With PBE0-D3(BJ)//ωB97X-D3(BJ), we obtain for the gas-phase dissociative electron attachment e⁻ + TaPhF4 → TaPhF3 + F⁻ (remark: not checked against measurements) a thermodynamic threshold (T = 0 K) of 2.78 eV.
Calculations on the gas-phase dissociative ionization e⁻ + In(allyl)2 → In(allyl)⁺ + allyl + 2 e⁻ with r²SCAN-D4//ωB97X-D3(BJ) (remark: not checked against measurements) yield a thermodynamic threshold (T = 0 K) of 7.09 eV.
With PBE0-D3(BJ)//ωB97X-D3(BJ), we obtain for the gas-phase dissociative ionization e⁻ + GaCl(OiPr) → GaCl⁺ + OiPr + 2 e⁻ (remark: not checked against measurements) a thermodynamic threshold (T = 0 K) of 11.32 eV.
With r²SCAN-D4//ωB97X-D3(BJ), we obtain for the gas-phase DEA reaction GeH3I + e⁻ → GeH2I⁻ + H (remark: not checked against measurements) a thermodynamic threshold (T = 0 K) of 0.86 eV.
With CCSD(T)//ωB97X-D3(BJ), we obtain for the gas-phase electron-impact dissociative ionization GaCl3(PH3) + e⁻ → Cl⁺ + GaCl2(PH3) + 2e⁻ (remark: not checked against measurements) a thermodynamic threshold (T = 0 K) of 17.30 eV.
Calculations on the gas-phase dissociative ionization e⁻ + Ru(cod)(CO) → Ru(cod)⁺ + CO + 2 e⁻ (cod: 1,5-cyclooctadiene) with PBE0-D3(BJ)//ωB97X-D3(BJ) (remark: not checked against measurements) yield a thermodynamic threshold (T = 0 K) of 7.90 eV.
With ωB97M-V//ωB97X-D3(BJ), we obtain for the electron-attachment-induced cleavage of vapor-phase CClBr2I into neutral CClBrI and the atomic bromine anion (remark: not checked against measurements) a thermodynamic threshold (T = 0 K) of -1.04 eV.
With r²SCAN-D4//ωB97X-D3(BJ), we obtain for dissociative electron attachment to gas-phase AsO(OH)2 forming OH⁻ and AsO(OH) (remark: not checked against measurements) a thermodynamic threshold (T = 0 K) of 0.06 eV.
Calculations on the gas-phase dissociative electron attachment e⁻ + c-C4HF7 → C4HF6⁻ (SMILES F[C]1C(F)C(F)(F)C1(F)F) + F (parent molecule: heptafluorocyclobutane) with PBE0-D3(BJ)//ωB97X-D3(BJ) (remark: not checked against measurements) yield a thermodynamic threshold (T = 0 K) of 2.17 eV.
With CCSD(T)//ωB97X-D3(BJ), we obtain for the gas-phase electron-impact dissociative ionization GeHI2 + e⁻ → I⁺ + GeHI + 2e⁻ (remark: not checked against measurements) a thermodynamic threshold (T = 0 K) of 11.60 eV.
Calculations on the gas-phase dissociative ionization e⁻ + Al(EtCp) → Al⁺ + EtCp + 2 e⁻ with PBE0-D3(BJ)//ωB97X-D3(BJ) (remark: not checked against measurements) yield a thermodynamic threshold (T = 0 K) of 9.97 eV.
With PBE0-D3(BJ)//ωB97X-D3(BJ), we obtain for the dissociative (e,2e) ionization of gas-phase Cu(O2CH) to Cu⁺ and neutral O2CH (remark: not checked against measurements) a thermodynamic threshold (T = 0 K) of 11.32 eV.